Relaxed structures from a DFT study of the CsCl-type RuAl(110) / 12.7 N atoms per nm² / CsCl-type RuAl(110) junction

They can include metastable forms and reference structures, such as a clean host or a free molecule. Learned potentials proposed many of the starting structures, and made any amorphous part.

The stack (Al48N8Ru48), relaxed in r2SCAN under constraints:
104
Lattice="7.3069 0 0 2.4356 8.6113 0 0 0 35" pbc="T T F"
Ru 3.653 0 6.5
Al 6.089 0.861 6.5
Ru 1.218 1.722 6.5
Al 3.653 2.583 6.5
Ru 6.089 3.445 6.5
Al 1.218 4.306 6.5
Ru 3.653 5.167 6.5
Al 6.089 6.028 6.5
Ru 8.525 6.889 6.5
Al 3.653 7.75 6.5
Ru 0 0 8.609
Al 2.436 0.861 8.609
Ru 4.871 1.722 8.609
Al 7.307 2.583 8.609
Ru 2.436 3.445 8.609
Al 4.871 4.306 8.609
Ru 7.307 5.167 8.609
Al 2.436 6.028 8.609
Ru 4.871 6.889 8.609
Al 7.307 7.75 8.609
Al 6.095 6.026 10.637
Al 6.079 0.867 10.709
Al 3.636 2.577 10.668
Ru 6.083 3.437 10.729
Al 1.224 4.294 10.651
Ru 3.647 5.174 10.732
Ru 8.536 6.89 10.734
Al 3.666 7.768 10.673
Ru 1.197 1.724 10.759
Ru 6.111 8.605 10.756
Al 2.418 0.872 12.748
Al 4.876 4.282 12.67
Al 2.564 6.157 12.705
Al 7.234 2.557 12.806
Al 7.396 7.829 12.798
Ru 2.379 3.443 12.94
Ru 7.357 5.164 12.85
Ru 4.996 6.907 12.891
Ru 0.039 0.044 13.038
Ru 4.768 1.752 12.982
N 1.746 5.042 14.047
N 4.047 3.288 14.143
N 5.653 5.408 14.052
N 3.441 7.265 14.282
Ru 6.928 6.559 15.043
Ru 5.403 0.439 15.218
Ru 3.047 1.928 15.189
Ru 7.961 3.807 15.174
Al 0.579 1.249 15.266
Al 5.011 8.069 15.258
Al 4.762 4.434 15.419
Al 2.38 6.208 15.408
N 6.265 3.74 16.187
N 8.463 7.376 16.185
N 3.503 5.243 16.508
N 3.065 2.313 17.222
Al 2.195 3.969 17.244
Ru 2.003 0.565 17.437
Ru 6.995 2.363 17.362
Ru 6.97 4.998 17.447
Al 4.704 1.472 17.451
Ru 6.833 7.549 17.47
Al 4.435 6.507 17.6
Al 9.385 8.375 17.556
Ru 3.242 2.444 19.418
Ru 8.17 4.125 19.504
Ru 5.745 0.678 19.557
Al 0.841 1.529 19.61
Al 5.713 3.253 19.555
Ru 5.788 5.846 19.584
Al 8.215 6.707 19.559
Ru 3.321 7.542 19.593
Al 5.737 8.447 19.626
Al 3.303 5.002 19.729
Ru 2.09 0.699 21.688
Al 4.51 1.549 21.66
Ru 6.958 2.416 21.677
Al 2.104 3.261 21.699
Ru 4.535 4.112 21.686
Al 6.963 4.978 21.706
Ru 2.056 5.847 21.701
Al 4.509 6.706 21.733
Ru 6.96 7.57 21.688
Al 9.384 8.438 21.705
Ru 5.738 0.683 23.792
Al 0.866 1.544 23.792
Ru 3.302 2.405 23.792
Al 5.738 3.266 23.792
Ru 8.173 4.128 23.792
Al 3.302 4.989 23.792
Ru 5.738 5.85 23.792
Al 8.173 6.711 23.792
Ru 3.302 7.572 23.792
Al 5.738 8.433 23.792
Ru 2.084 0.683 25.901
Al 4.52 1.544 25.901
Ru 6.955 2.405 25.901
Al 2.084 3.266 25.901
Ru 4.52 4.128 25.901
Al 6.955 4.989 25.901
Ru 2.084 5.85 25.901
Al 4.52 6.711 25.901
Ru 6.955 7.572 25.901
Al 9.391 8.433 25.901

The stack (Al48N8Ru48), relaxed in r2SCAN under constraints:
104
Lattice="7.3069 0 0 2.4356 8.6113 0 0 0 35" pbc="T T F"
Ru 3.653 0 6.5
Al 6.089 0.861 6.5
Ru 1.218 1.722 6.5
Al 3.653 2.583 6.5
Ru 6.089 3.445 6.5
Al 1.218 4.306 6.5
Ru 3.653 5.167 6.5
Al 6.089 6.028 6.5
Ru 8.525 6.889 6.5
Al 3.653 7.75 6.5
Ru 0 0 8.609
Al 2.436 0.861 8.609
Ru 4.871 1.722 8.609
Al 7.307 2.583 8.609
Ru 2.436 3.445 8.609
Al 4.871 4.306 8.609
Ru 7.307 5.167 8.609
Al 2.436 6.028 8.609
Ru 4.871 6.889 8.609
Al 7.307 7.75 8.609
Ru 3.655 0.003 10.749
Ru 1.228 1.719 10.703
Al 3.685 2.569 10.702
Ru 6.1 3.467 10.712
Al 1.228 4.297 10.679
Ru 3.668 5.137 10.714
Al 6.048 6.062 10.687
Ru 8.48 6.897 10.709
Al 3.645 7.748 10.683
Al 6.078 0.868 10.753
Al 2.411 5.994 12.581
Al 7.281 2.464 12.688
Al 2.451 0.893 12.786
Al 4.906 4.332 12.824
Al 7.286 7.786 12.849
Ru 7.313 5.147 12.869
Ru 4.84 6.908 12.926
Ru 2.483 8.552 12.886
Ru 4.833 1.817 12.963
Ru 2.381 3.476 12.969
N 8.415 4.294 14.248
N 2.814 6.782 14.195
Al 6.252 0.977 14.827
Ru 6.64 3.493 14.942
Ru 3.639 0.204 15.043
Ru 1.388 1.71 15.04
Ru 6.128 6.245 15.075
Al 4.023 3.357 15.244
Al 1.958 5.56 15.35
Al 3.835 7.843 15.254
N 3.088 1.937 16.157
N 7.705 6.114 16.224
N 5.317 0.322 16.29
N 3.192 4.665 16.368
N 5.622 3.212 16.641
N 3.405 7.46 17.119
Al 4.409 5.861 17.213
Ru 7.319 2.329 17.314
Ru 6.742 4.793 17.268
Ru 2.121 0.603 17.387
Ru 6.828 7.415 17.427
Al 4.631 1.663 17.491
Al 2.311 3.397 17.45
Al 9.175 8.402 17.491
Ru 3.359 7.432 19.372
Ru 5.741 0.608 19.541
Ru 3.287 2.328 19.531
Ru 8.141 4.022 19.458
Ru 5.742 5.73 19.475
Al 8.197 6.606 19.543
Al 0.877 1.415 19.605
Al 5.712 3.175 19.62
Al 5.75 8.343 19.62
Al 3.299 4.865 19.692
Al 6.955 4.878 21.647
Al 4.504 6.6 21.648
Al 9.403 8.312 21.625
Ru 2.067 0.559 21.665
Al 4.507 1.442 21.675
Ru 6.956 2.291 21.674
Al 2.077 3.175 21.669
Ru 4.527 4.023 21.689
Ru 2.068 5.762 21.652
Ru 6.954 7.459 21.656
Ru 5.731 0.574 23.761
Al 0.86 1.435 23.761
Ru 3.295 2.296 23.761
Al 5.731 3.157 23.761
Ru 8.167 4.018 23.761
Al 3.295 4.879 23.761
Ru 5.731 5.741 23.761
Al 8.167 6.602 23.761
Ru 3.295 7.463 23.761
Al 5.731 8.324 23.761
Ru 2.078 0.574 25.87
Al 4.513 1.435 25.87
Ru 6.949 2.296 25.87
Al 2.078 3.157 25.87
Ru 4.513 4.018 25.87
Al 6.949 4.879 25.87
Ru 2.078 5.741 25.87
Al 4.513 6.602 25.87
Ru 6.949 7.463 25.87
Al 9.384 8.324 25.87

The stack (Al48N8Ru48), relaxed in r2SCAN under constraints:
104
Lattice="7.3069 0 0 2.4356 8.6113 0 0 0 35" pbc="T T F"
Ru 3.653 0 6.5
Al 6.089 0.861 6.5
Ru 1.218 1.722 6.5
Al 3.653 2.583 6.5
Ru 6.089 3.445 6.5
Al 1.218 4.306 6.5
Ru 3.653 5.167 6.5
Al 6.089 6.028 6.5
Ru 8.525 6.889 6.5
Al 3.653 7.75 6.5
Ru 0 0 8.609
Al 2.436 0.861 8.609
Ru 4.871 1.722 8.609
Al 7.307 2.583 8.609
Ru 2.436 3.445 8.609
Al 4.871 4.306 8.609
Ru 7.307 5.167 8.609
Al 2.436 6.028 8.609
Ru 4.871 6.889 8.609
Al 7.307 7.75 8.609
Al 6.091 6.023 10.642
Al 6.087 0.858 10.705
Al 3.634 2.574 10.664
Ru 6.079 3.437 10.715
Al 1.22 4.295 10.653
Ru 3.64 5.173 10.733
Ru 8.532 6.884 10.745
Al 3.661 7.764 10.676
Ru 1.204 1.721 10.754
Ru 6.109 8.6 10.761
Al 4.856 4.261 12.65
Al 2.567 6.166 12.736
Al 2.419 0.859 12.76
Al 7.235 2.576 12.762
Al 7.389 7.823 12.821
Ru 2.38 3.436 12.941
Ru 7.362 5.167 12.872
Ru 4.987 6.897 12.892
Ru 0.035 0.052 13.03
Ru 4.792 1.736 12.959
N 5.629 5.361 14.021
N 4.042 3.204 14.133
N 1.77 5.045 14.054
N 3.408 7.229 14.29
Ru 6.819 6.581 15.045
Al 0.511 1.357 15.146
Ru 5.417 0.464 15.241
Ru 3.017 1.843 15.187
Ru 8.04 3.822 15.196
Al 4.809 4.313 15.374
Al 4.854 7.984 15.355
Al 2.422 6.151 15.496
N 8.376 7.325 16.088
N 6.348 3.773 16.188
N 3.554 5.05 16.49
N 3.702 7.767 17.148
Al 2.368 3.708 17.275
Ru 2.226 0.937 17.392
Ru 7.064 2.393 17.36
Ru 7.09 5.036 17.443
Al 9.307 8.471 17.419
Al 4.651 1.619 17.475
Al 4.656 6.201 17.508
Ru 6.909 7.612 17.486
Ru 3.485 7.636 19.405
Ru 5.865 0.76 19.528
Ru 3.349 2.54 19.463
Al 5.799 3.349 19.507
Ru 8.279 4.205 19.486
Al 8.339 6.801 19.542
Al 0.953 1.633 19.599
Ru 5.911 5.935 19.592
Al 5.873 8.568 19.625
Al 3.417 5.063 19.702
Al 4.628 1.637 21.649
Ru 7.065 2.503 21.65
Al 9.514 8.522 21.642
Ru 2.191 0.767 21.663
Al 2.221 3.355 21.696
Ru 4.665 4.213 21.668
Al 7.098 5.066 21.691
Ru 2.194 5.955 21.657
Al 4.615 6.811 21.682
Ru 7.078 7.654 21.667
Ru 5.854 0.769 23.764
Al 0.983 1.63 23.764
Ru 3.419 2.491 23.764
Al 5.854 3.352 23.764
Ru 8.29 4.214 23.764
Al 3.419 5.075 23.764
Ru 5.854 5.936 23.764
Al 8.29 6.797 23.764
Ru 3.419 7.658 23.764
Al 5.854 8.519 23.764
Ru 2.201 0.769 25.873
Al 4.637 1.63 25.873
Ru 7.072 2.491 25.873
Al 2.201 3.352 25.873
Ru 4.637 4.214 25.873
Al 7.072 5.075 25.873
Ru 2.201 5.936 25.873
Al 4.637 6.797 25.873
Ru 7.072 7.658 25.873
Al 9.508 8.519 25.873

The stack (Al48N8Ru48), relaxed in r2SCAN under constraints:
104
Lattice="7.3069 0 0 2.4356 8.6113 0 0 0 35" pbc="T T F"
Ru 3.653 0 6.5
Al 6.089 0.861 6.5
Ru 1.218 1.722 6.5
Al 3.653 2.583 6.5
Ru 6.089 3.445 6.5
Al 1.218 4.306 6.5
Ru 3.653 5.167 6.5
Al 6.089 6.028 6.5
Ru 8.525 6.889 6.5
Al 3.653 7.75 6.5
Ru 0 0 8.609
Al 2.436 0.861 8.609
Ru 4.871 1.722 8.609
Al 7.307 2.583 8.609
Ru 2.436 3.445 8.609
Al 4.871 4.306 8.609
Ru 7.307 5.167 8.609
Al 2.436 6.028 8.609
Ru 4.871 6.889 8.609
Al 7.307 7.75 8.609
Ru 3.66 0.012 10.733
Al 6.072 0.872 10.697
Ru 1.236 1.734 10.702
Al 3.669 2.585 10.702
Ru 6.091 3.455 10.731
Al 1.233 4.312 10.696
Ru 3.666 5.157 10.723
Al 6.106 6.027 10.694
Ru 8.504 6.887 10.719
Al 3.642 7.756 10.663
Al 7.295 2.5 12.704
Al 2.49 6.105 12.691
Al 2.356 0.832 12.811
Al 4.925 4.405 12.791
Ru 4.89 6.899 12.811
Al 7.29 7.69 12.842
Ru 9.688 8.582 12.822
Ru 4.779 1.677 12.937
Ru 2.394 3.399 12.913
Ru 7.332 5.067 12.95
N 1.758 4.996 13.989
N 4.2 3.285 14.055
Al 3.545 7.619 14.803
Al 6 0.56 14.865
Ru 6.337 3.114 14.997
Ru 5.973 6.103 15.031
Ru 5.821 8.594 15.027
Ru 1.057 1.621 15.075
Al 3.611 3.124 15.743
Al 1.755 5.428 15.76
N 2.703 1.535 16.222
N 7.334 5.692 16.33
N 2.779 6.937 16.352
N 5.163 0.074 16.472
N 5.23 2.958 16.673
N 2.719 4.292 16.804
Ru 1.66 0.1 17.342
Ru 6.668 1.851 17.408
Ru 6.301 4.443 17.359
Al 3.888 5.757 17.425
Ru 6.481 7.031 17.524
Al 1.668 2.927 17.602
Al 8.945 7.805 17.601
Al 4.085 1.108 17.659
Ru 5.294 0.161 19.642
Al 0.421 0.963 19.634
Ru 2.788 1.884 19.64
Ru 7.614 3.594 19.579
Ru 5.269 5.343 19.567
Al 7.751 6.177 19.641
Ru 2.897 7.01 19.645
Al 5.209 2.741 19.666
Al 2.812 4.439 19.74
Al 5.274 7.933 19.655
Ru 6.49 1.864 21.745
Ru 6.474 7.033 21.739
Ru 1.606 0.14 21.767
Al 4.052 1.001 21.761
Al 1.599 2.74 21.767
Ru 4.045 3.577 21.759
Al 6.463 4.456 21.751
Ru 1.585 5.308 21.751
Al 4.04 6.149 21.787
Al 8.913 7.885 21.758
Ru 5.26 0.141 23.855
Al 0.388 1.002 23.855
Ru 2.824 1.863 23.855
Al 5.26 2.724 23.855
Ru 7.695 3.585 23.855
Al 2.824 4.446 23.855
Ru 5.26 5.308 23.855
Al 7.695 6.169 23.855
Ru 2.824 7.03 23.855
Al 5.26 7.891 23.855
Ru 1.606 0.141 25.964
Al 4.042 1.002 25.964
Ru 6.478 1.863 25.964
Al 1.606 2.724 25.964
Ru 4.042 3.585 25.964
Al 6.478 4.446 25.964
Ru 1.606 5.308 25.964
Al 4.042 6.169 25.964
Ru 6.478 7.03 25.964
Al 8.913 7.891 25.964

The stack (Al49N8Ru49), relaxed in r2SCAN under constraints:
106
Lattice="7.3069 0 0 2.4356 8.6113 0 0 0 35" pbc="T T F"
Ru 3.653 0 6.5
Al 6.089 0.861 6.5
Ru 1.218 1.722 6.5
Al 3.653 2.583 6.5
Ru 6.089 3.445 6.5
Al 1.218 4.306 6.5
Ru 3.653 5.167 6.5
Al 6.089 6.028 6.5
Ru 8.525 6.889 6.5
Al 3.653 7.75 6.5
Ru 0 0 8.609
Al 2.436 0.861 8.609
Ru 4.871 1.722 8.609
Al 7.307 2.583 8.609
Ru 2.436 3.445 8.609
Al 4.871 4.306 8.609
Ru 7.307 5.167 8.609
Al 2.436 6.028 8.609
Ru 4.871 6.889 8.609
Al 7.307 7.75 8.609
Al 1.22 4.296 10.65
Al 6.085 0.878 10.686
Al 3.653 2.572 10.678
Ru 3.682 5.161 10.692
Al 6.106 6.031 10.664
Ru 8.513 6.903 10.725
Al 3.66 7.771 10.666
Ru 3.652 0.004 10.772
Ru 1.213 1.725 10.758
Ru 6.094 3.438 10.754
Al 2.486 6.022 12.549
Al 4.886 4.318 12.671
Al 2.391 0.863 12.792
Al 7.307 2.596 12.784
Al 7.299 7.743 12.79
Ru 2.394 3.421 12.945
Ru 7.368 5.108 12.926
Ru 4.819 1.692 13
Ru 4.867 6.924 12.988
Ru 9.683 8.545 12.998
N 6.564 1.499 14.15
N 4.088 3.279 14.073
N 1.848 5.104 14.1
N 5.656 5.454 14.112
N 3.747 7.998 14.555
Ru 7.009 6.507 15.101
Al 2.658 6.581 15.111
Ru 5.542 0.303 15.363
Ru 3.104 2.191 15.412
Ru 8.2 3.909 15.418
Al 4.797 4.394 15.396
Al 0.762 1.228 15.454
Al 5.405 8.344 15.5
N 6.385 3.686 16.093
N 8.603 7.171 16.315
N 3.647 5.583 16.351
Ru 6.746 2.275 17.443
Al 1.984 5.543 17.433
Ru 6.83 4.907 17.528
Al 4.327 1.405 17.589
Al 1.892 2.907 17.621
Ru 6.822 7.464 17.575
Ru 1.927 0.468 17.651
Al 4.524 6.579 17.679
Al 9.284 8.364 17.704
Ru 4.199 3.927 17.76
Ru 7.997 3.971 19.639
Ru 5.587 0.527 19.695
Al 5.589 3.078 19.746
Ru 5.599 5.661 19.73
Ru 3.116 7.311 19.667
Al 0.697 1.356 19.757
Ru 3.131 2.222 19.761
Al 7.99 6.566 19.777
Al 5.58 8.253 19.774
Al 3.15 4.78 19.858
Ru 6.804 2.228 21.842
Al 6.803 4.799 21.845
Al 9.217 8.25 21.836
Ru 1.911 0.49 21.856
Al 4.364 1.35 21.853
Al 1.925 3.077 21.858
Ru 4.375 3.939 21.874
Ru 1.907 5.66 21.855
Al 4.343 6.526 21.862
Ru 6.782 7.386 21.859
Ru 5.57 0.49 23.952
Al 0.699 1.351 23.952
Ru 3.135 2.212 23.952
Al 5.57 3.073 23.952
Ru 8.006 3.934 23.952
Al 3.135 4.795 23.952
Ru 5.57 5.656 23.952
Al 8.006 6.517 23.952
Ru 3.135 7.379 23.952
Al 5.57 8.24 23.952
Ru 1.917 0.49 26.061
Al 4.352 1.351 26.061
Ru 6.788 2.212 26.061
Al 1.917 3.073 26.061
Ru 4.352 3.934 26.061
Al 6.788 4.795 26.061
Ru 1.917 5.656 26.061
Al 4.352 6.517 26.061
Ru 6.788 7.379 26.061
Al 9.224 8.24 26.061

The stack (Al48N8Ru48), relaxed in r2SCAN under constraints:
104
Lattice="7.3069 0 0 2.4356 8.6113 0 0 0 35" pbc="T T F"
Ru 3.653 0 6.5
Al 6.089 0.861 6.5
Ru 1.218 1.722 6.5
Al 3.653 2.583 6.5
Ru 6.089 3.445 6.5
Al 1.218 4.306 6.5
Ru 3.653 5.167 6.5
Al 6.089 6.028 6.5
Ru 8.525 6.889 6.5
Al 3.653 7.75 6.5
Ru 0 0 8.609
Al 2.436 0.861 8.609
Ru 4.871 1.722 8.609
Al 7.307 2.583 8.609
Ru 2.436 3.445 8.609
Al 4.871 4.306 8.609
Ru 7.307 5.167 8.609
Al 2.436 6.028 8.609
Ru 4.871 6.889 8.609
Al 7.307 7.75 8.609
Ru 3.657 0 10.709
Al 6.084 0.873 10.683
Ru 1.23 1.733 10.703
Al 3.648 2.591 10.727
Al 8.52 4.315 10.703
Ru 3.646 5.165 10.727
Al 6.09 6.029 10.68
Ru 8.522 6.883 10.717
Al 3.67 7.743 10.662
Ru 6.093 3.46 10.751
Al 7.393 7.811 12.732
Ru 0.074 0.003 12.785
Al 2.47 0.884 12.777
Al 7.292 2.517 12.785
Al 4.804 4.247 12.804
Al 2.483 6.097 12.752
Ru 4.875 1.702 12.881
Ru 2.317 3.521 12.932
Ru 7.244 5.166 12.939
Ru 4.901 6.861 12.87
N 1.637 5.098 14.123
N 6.458 6.606 14.111
Al 6.124 0.779 14.889
Al 3.682 2.583 14.859
Al 3.488 7.705 14.943
Ru 1.315 1.587 14.988
Ru 5.978 8.306 15.023
Ru 6.673 3.395 15.097
Ru 5.188 5.555 15.257
Al 8.938 5.957 15.799
N 4.823 3.673 15.9
N 9.078 7.894 15.988
N 4.498 0.994 16.247
N 2.324 2.759 16.301
N 3.453 5.872 16.42
Al 3.327 4.132 17.219
Ru 7.025 5.088 17.154
Ru 2.739 1.008 17.3
Al 5.369 2.371 17.314
Ru 7.942 2.805 17.314
Ru 7.362 7.946 17.334
Al 0.258 0.232 17.41
Al 4.853 6.93 17.376
N 8.034 6.275 18.297
Ru 1.457 4.706 19.341
Ru 6.405 1.233 19.368
Ru 3.938 2.989 19.38
Ru 6.387 6.386 19.423
Al 4.003 0.417 19.547
Al 6.365 3.767 19.519
Ru 4.023 8.084 19.459
Al 1.56 2.038 19.565
Al 3.924 5.516 19.633
Al 8.962 7.358 19.624
Al 0.314 0.379 21.591
Ru 2.765 1.226 21.629
Al 5.196 2.089 21.568
Ru 7.633 2.955 21.583
Al 2.749 3.816 21.588
Ru 5.207 4.666 21.595
Al 7.631 5.535 21.615
Ru 2.742 6.388 21.628
Al 5.184 7.248 21.632
Ru 7.617 8.122 21.603
Al 3.971 0.363 23.703
Ru 6.406 1.225 23.703
Al 1.535 2.086 23.703
Ru 3.971 2.947 23.703
Al 6.406 3.808 23.703
Ru 1.535 4.669 23.703
Al 3.971 5.53 23.703
Ru 6.406 6.391 23.703
Al 8.842 7.252 23.703
Ru 3.971 8.114 23.703
Al 0.317 0.363 25.812
Ru 2.753 1.225 25.812
Al 5.189 2.086 25.812
Ru 7.624 2.947 25.812
Al 2.753 3.808 25.812
Ru 5.189 4.669 25.812
Al 7.624 5.53 25.812
Ru 2.753 6.391 25.812
Al 5.189 7.252 25.812
Ru 7.624 8.114 25.812

The stack (Al49N8Ru49), relaxed in r2SCAN under constraints:
106
Lattice="7.3069 0 0 2.4356 8.6113 0 0 0 35" pbc="T T F"
Ru 3.653 0 6.5
Al 6.089 0.861 6.5
Ru 1.218 1.722 6.5
Al 3.653 2.583 6.5
Ru 6.089 3.445 6.5
Al 1.218 4.306 6.5
Ru 3.653 5.167 6.5
Al 6.089 6.028 6.5
Ru 8.525 6.889 6.5
Al 3.653 7.75 6.5
Ru 0 0 8.609
Al 2.436 0.861 8.609
Ru 4.871 1.722 8.609
Al 7.307 2.583 8.609
Ru 2.436 3.445 8.609
Al 4.871 4.306 8.609
Ru 7.307 5.167 8.609
Al 2.436 6.028 8.609
Ru 4.871 6.889 8.609
Al 7.307 7.75 8.609
Al 6.093 0.863 10.71
Ru 1.22 1.729 10.709
Al 3.664 2.579 10.708
Ru 6.089 3.445 10.716
Al 8.517 4.308 10.702
Ru 3.652 5.166 10.702
Al 6.083 6.031 10.712
Ru 8.526 6.883 10.69
Al 3.655 7.757 10.71
Ru 6.084 8.608 10.703
Al 2.432 0.843 12.81
Ru 4.86 1.694 12.85
Al 7.272 2.575 12.825
Ru 2.424 3.446 12.81
Al 4.857 4.288 12.809
Ru 7.296 5.166 12.834
Al 2.434 6.011 12.77
Ru 4.869 6.893 12.849
Al 7.312 7.729 12.769
Ru 2.434 8.594 12.835
Al 3.603 2.555 14.785
Al 8.433 4.241 14.79
Al 6.035 6.003 14.822
Al 6.193 0.937 14.854
Al 3.712 7.814 14.883
Ru 1.257 1.745 14.971
Ru 8.612 6.894 14.987
Ru 5.998 3.497 15.075
Ru 3.617 5.243 15.062
Ru 6.231 8.593 15.131
N 1.898 5.291 16.246
N 6.973 6.958 16.174
N 4.161 3.592 16.294
N 1.653 2.289 16.939
N 3.736 0.754 17.015
N 6.635 4.206 16.977
Ru 1.881 0.243 17.131
Al 7.162 2.436 17.217
Ru 7.9 8.438 17.248
Ru 2.758 6.723 17.452
Al 4.575 2.287 17.644
Al 2.484 3.885 17.581
Ru 4.883 5.093 17.631
Al 7.545 5.713 17.573
N 7.309 0.133 18.065
N 4.716 7.042 18.157
Ru 6.347 1.435 19.41
Ru 6.181 6.722 19.552
Ru 3.801 8.356 19.619
Ru 3.829 3.246 19.715
Al 6.269 4.078 19.676
Ru 1.404 4.944 19.674
Al 3.839 0.685 19.788
Al 1.434 2.378 19.784
Al 3.772 5.763 19.84
Al 8.626 7.438 19.772
Al 7.46 0.65 21.817
Ru 2.59 1.472 21.807
Al 5.048 2.341 21.805
Ru 7.449 3.219 21.769
Ru 5.06 4.944 21.819
Al 7.467 5.798 21.806
Ru 2.602 6.678 21.837
Al 5.049 7.514 21.826
Ru 7.48 8.372 21.792
Al 2.59 4.066 21.854
Al 3.818 0.633 23.91
Ru 6.253 1.494 23.91
Al 1.382 2.355 23.91
Ru 3.818 3.216 23.91
Al 6.253 4.077 23.91
Ru 8.689 4.939 23.91
Al 3.818 5.8 23.91
Ru 6.253 6.661 23.91
Al 8.689 7.522 23.91
Ru 3.818 8.383 23.91
Al 7.471 0.633 26.019
Ru 2.6 1.494 26.019
Al 5.036 2.355 26.019
Ru 7.471 3.216 26.019
Al 2.6 4.077 26.019
Ru 5.036 4.939 26.019
Al 7.471 5.8 26.019
Ru 2.6 6.661 26.019
Al 5.036 7.522 26.019
Ru 7.471 8.383 26.019

The stack (Al49N8Ru49), relaxed in r2SCAN under constraints:
106
Lattice="7.3069 0 0 2.4356 8.6113 0 0 0 35" pbc="T T F"
Ru 3.653 0 6.5
Al 6.089 0.861 6.5
Ru 1.218 1.722 6.5
Al 3.653 2.583 6.5
Ru 6.089 3.445 6.5
Al 1.218 4.306 6.5
Ru 3.653 5.167 6.5
Al 6.089 6.028 6.5
Ru 8.525 6.889 6.5
Al 3.653 7.75 6.5
Ru 0 0 8.609
Al 2.436 0.861 8.609
Ru 4.871 1.722 8.609
Al 7.307 2.583 8.609
Ru 2.436 3.445 8.609
Al 4.871 4.306 8.609
Ru 7.307 5.167 8.609
Al 2.436 6.028 8.609
Ru 4.871 6.889 8.609
Al 7.307 7.75 8.609
Ru 3.631 0.008 10.727
Al 6.056 0.883 10.697
Ru 1.221 1.735 10.729
Al 3.668 2.572 10.713
Al 1.234 4.317 10.676
Ru 3.672 5.145 10.729
Al 6.094 6.036 10.665
Ru 8.515 6.892 10.702
Al 3.657 7.747 10.653
Ru 6.115 3.457 10.766
Al 2.513 6.104 12.681
Al 7.382 7.82 12.713
Ru 0.048 0.009 12.767
Al 4.807 4.213 12.843
Al 2.44 0.86 12.904
Al 7.267 2.5 12.875
Ru 2.351 3.417 12.902
Ru 7.222 5.137 12.885
Ru 4.926 6.851 12.878
Ru 4.833 1.71 12.955
N 1.663 4.978 13.899
N 6.304 6.435 14.176
Al 3.522 7.836 14.846
Al 6.147 0.829 14.964
Ru 6.412 3.505 15.044
Al 3.694 2.53 15.075
Ru 6.214 8.255 15.096
Ru 1.227 1.585 15.17
Ru 4.967 5.77 15.442
Al 8.578 5.823 15.456
N 8.142 7.649 15.5
N 3.087 6.246 15.728
N 4.674 3.901 15.929
N 4.552 1.135 16.343
N 7.463 4.558 16.448
N 2.287 2.682 16.48
Ru 7.784 8.039 17.479
Ru 2.904 1.068 17.594
Ru 7.916 2.849 17.595
Ru 5.602 4.468 17.641
Al 0.509 0.239 17.713
Ru 3.079 6.267 17.65
Al 5.493 1.976 17.799
Al 3.106 3.759 17.817
Al 5.476 7.074 17.77
Al 7.964 5.509 18.004
Ru 6.688 1.119 19.783
Al 1.82 1.981 19.846
Ru 4.26 2.834 19.791
Al 4.312 5.412 19.849
Al 9.128 7.182 19.828
Ru 4.245 8.008 19.776
Al 4.233 0.286 19.86
Al 6.719 3.709 19.89
Ru 1.866 4.564 19.853
Ru 6.692 6.328 19.853
Al 0.605 0.252 21.926
Ru 3.038 1.125 21.944
Al 5.479 1.976 21.934
Ru 7.92 2.837 21.945
Ru 5.486 4.565 21.946
Ru 3.04 6.284 21.94
Ru 7.916 8.013 21.943
Al 3.06 3.694 21.954
Al 7.917 5.427 21.954
Al 5.455 7.161 21.951
Al 4.26 0.258 24.042
Ru 6.696 1.119 24.042
Al 1.825 1.98 24.042
Ru 4.26 2.841 24.042
Al 6.696 3.702 24.042
Ru 1.825 4.563 24.042
Al 4.26 5.424 24.042
Ru 6.696 6.286 24.042
Al 9.131 7.147 24.042
Ru 4.26 8.008 24.042
Al 0.607 0.258 26.152
Ru 3.042 1.119 26.152
Al 5.478 1.98 26.152
Ru 7.914 2.841 26.152
Al 3.042 3.702 26.152
Ru 5.478 4.563 26.152
Al 7.914 5.424 26.152
Ru 3.042 6.286 26.152
Al 5.478 7.147 26.152
Ru 7.914 8.008 26.152
